DFT results

| Formula | System | Theory | net potential-energy increase ΔEp after 10.26 fs [eV] | net potential-energy increase ΔEp after 23.04 fs [eV] | net potential-energy increase ΔEp after 39.39 fs [eV] | net potential-energy increase ΔEp after 57.44 fs [eV] | net potential-energy increase ΔEp after 85.27 fs [eV] |
|---|---|---|---|---|---|---|---|
| Si(111):Cl (1 Cl on each outermost Si) | recoil ejection of Cl from the surface, outermost Cl coordinated to 1 Si of the surface, one run after a 4.977 eV kick straight out along the normal, lateral cell area 1.15 nm², 0 K | r2SCAN molecular dynamics | 1.01 | 2.24 | 3.27 | 3.96 | 4.29 |